First-principles data

Within HSE06, ordered CdS₀.₂₅Te₀.₇₅ (No. 8) is found to have a ΔHf of -0.62 eV per atom.

Within HSE06+D3(BJ), Cu₂SbNS₈ (No. 5) is found to have a theoretical bandgap of 1.47 eV.

Ga₃PAs₂ (No. 119) was studied in r²SCANh, where its theoretical smallest valence-to-conduction band gap at the same k-point equals 1.905 eV.

Ni₂Ru₃CoSc₆ (No. 107) was studied in SevenNet-l3i5 (machine-learned potential), where its bulk modulus B equals 122 GPa.

AlZnAgTi (No. 216) was studied in r2SCAN, where its atomic volume equals 15.7 Å3/atom.

α-PbO2-type germania (+1.5% shear strain between [010] and [100]) was studied in HSE06+BSE, where its n_BSE(589 nm) equals 2.019. In the lab, unstrained GeO2 (hexagonal, P3121) shows a refractive index of 1.71.

Within HSE06+D3, lithium iodide (No. 164) (-0.5% uniaxial strain along [1-100]) is found to have an a of 4.595 Å, a lattice parameter c of 7.072 Å, a mass per unit volume of 3.424 g/cm3, an average nearest-neighbor distance of 2.732 Å, a minimum first-shell coordination distance d_min of I of 2.732 Å and a largest I–ligand distance in the first coordination shell of 2.815 Å. When unstrained LiI (NaCl structure, Fm-3m) is measured, the density is 4.061 g/cm³ (298 K, X-ray density, X-ray diffraction).

Ir2AsPO8 (Imm2) was studied in MACE-MPA-0 (machine-learned potential), where its atomic volume equals 10.3 Å3/atom.

Al₂GaPtCa (No. 107) was studied in PBEsol, where its elastic tensor component C33 equals 148.2 GPa, its elastic tensor component C44 equals 40.30 GPa, its Drude ħω_p (rms average over x, y and z) equals 5.747 eV, its ab-plane unscreened plasma frequency equals 5.656 eV, its Drude ħω_p (c-axis component) equals 5.924 eV and its directionally averaged resistivity–mean free path product equals 11.90 10⁻¹⁶ Ω m².

ordered Ta₀.₅Nb₁.₅Au₃ (No. 38) was studied in PET-OMAD-S (machine-learned potential), where its atomic volume equals 16.9 Å3/atom.

Pt₅CdP (No. 123) was studied in vdW-DF-C09, where its theoretical bandgap equals 0.00 eV.

Within BEEF-vdW, Hf5Co (P4/mmm) is found to have an atomic volume of 20.1 Å3/atom.

Within PBEsol, Sn₂GeC₉ (No. 156) is found to have a min. optical phonon freq. at Γ (imag. as negative) of -80.65 cm-1.

Within rSCAN, Sr4BaO5 (I4/mmm) (remark: doubtful) is found to have an average electron effective mass of 0.53 m_e.

YSF (Pnma) (on the lattice of LaSF) was studied in HSE06, where its theoretical bandgap equals 3.86 eV.

Rb₆Cl₂IBr₃ (No. 5) was studied in rev-vdW-DF2, where its average electron effective mass equals 0.38 m_e.